{"compound": "Ge4 Sn1", "space_group": "#160", "method": "GFN1-xTB (tight binding)", "K0 [GPa]": 66}
{"compound": "cubic VN", "measured": "VN (B1, Fm-3m): bulk modulus 268 GPa (film on MgO substrate)", "method": "GFN1-xTB (tight binding)", "K0 [GPa]": 160}
{"compound": "Al2 As1 Bi1", "space_group": "#115", "method": "r2SCAN", "K0 [GPa]": 58}
{"compound": "Ge3 Si11", "space_group": "#160", "method": "GFN1-xTB (tight binding)", "K0 [GPa]": 81}
{"compound": "O2 Sc2 Se1", "space_group": "#139", "method": "MACE-MPA-0 (machine-learned potential)", "K0 [GPa]": 85}
{"compound": "KLaZr2O6", "space_group": "P4/mmm", "method": "SevenNet-l3i5 (machine-learned potential)", "K0 [GPa]": 154}
{"compound": "wurtzite CdTe", "measured": "CdTe (cubic ZnS type, F-43m): bulk modulus 42 GPa (mean cation polyhedral modulus, equals crystal's by symmetry)", "method": "revPBE", "K0 [GPa]": 32}
{"compound": "Bi2 Re3 S3", "space_group": "#189", "method": "PET-OMAD-S (machine-learned potential)", "K0 [GPa]": 108}
{"compound": "Au", "measured": "bulk modulus 173.2 GPa (fcc, 293 K)", "method": "PBEsol", "K0 [GPa]": 168}
{"compound": "Cu1 In5 O8", "space_group": "#216", "method": "MACE-MPA-0 (machine-learned potential)", "K0 [GPa]": 110}
{"compound": "TiO2", "space_group": "P3221", "measured": "TiO2 (rutile, P42/mnm): bulk modulus 213.6 GPa (single crystal, 298 K, isothermal, ultrasonic)", "method": "rigid-ion Morse (force field)", "K0 [GPa]": 89}
{"compound": "InSbSe2Te", "space_group": "R3m", "method": "r2SCAN+D3(BJ)", "K0 [GPa]": 35}